DFT results

1. bare Ru(0001) surface, reaction [C5H9O2]* + Hf(NMe2)4 → NMe2* + [C5H9O2]Hf(NMe2)3* (Hf(NMe2)4 = tetrakis(dimethylamido)hafnium) at a full inhibitor layer of pivalic acid (bound by tBuCOOH → C5H9O2* + ½ H2; 3.8 per nm²), 1.57 nm² supercell, gas pressure 10 Pa: transition-state theory on r²SCAN+rVV10 (remark: not checked against measurements; with estimated vibrations) log10 of the prefactor of the reaction from the adsorbed state in s⁻¹ at 250 °C 8.6, log10 of the surface reaction rate constant relative to the adsorbed state, k in s⁻¹, T = 250 °C -10.8
2. amorphous SiO2 surface bearing 4.1 OH groups per nm², reaction O-H* + MoOCl4 → O-MoOCl3* + HCl at a full inhibitor layer of butylphosphonic acid (bound by BuPO3H2 + OH* → PC4H10O3* + H2O; 3.4 per nm²), less one molecule per cell,, 1.45 nm² supercell, gas pressure 10 Pa: transition-state theory on r²SCAN+rVV10 (remark: not checked against measurements; one patch of a glass that a learned potential made; the slab has a lower form; with estimated vibrations) log10 of the prefactor of the reaction from the adsorbed state in s⁻¹ at 400 °C 13.2, log10 of the surface reaction rate constant relative to the adsorbed state, k in s⁻¹, T = 400 °C -2.6
3. bare W(110) surface, reaction MoCl5 → MoCl4* + Cl* at a full inhibitor layer of pyrrole (bound by pyrrole → C4H4N* + ½ H2; 4.7 per nm²), 1.48 nm² supercell, gas pressure 10 Pa: transition-state theory on r²SCAN+rVV10 (remark: not checked against measurements; each molecule is taken to wait as the bound ion; from a constrained structure, not a true saddle; the adsorbed precursor is ionized, so this holds only at about one per cell; the top may be a constrained point on the way into the layer; with estimated vibrations) log10 of the prefactor of the reaction from the adsorbed state in s⁻¹ at 400 °C 11.4, log10 of the surface reaction rate constant relative to the adsorbed state, k in s⁻¹, T = 400 °C 0.2
4. amorphous Al2O3 surface bearing 7.2 OH groups per nm², reaction MoCl5 → MoCl4* + Cl* at a full inhibitor layer of trichloro(propyl)silane (bound by Si(nPr)Cl3 + H* → SiC3H7Cl2* + HCl; 2.7 per nm²), 1.11 nm² supercell, gas pressure 10 Pa: transition-state theory on r²SCAN+rVV10 (remark: not checked against measurements; from a constrained structure, not a true saddle; one patch of a glass that a learned potential made; the slab has a lower form; with estimated vibrations) log10 of the prefactor of the reaction from the adsorbed state in s⁻¹ at 400 °C 10.3, log10 of the surface reaction rate constant relative to the adsorbed state, k in s⁻¹, T = 400 °C -1.0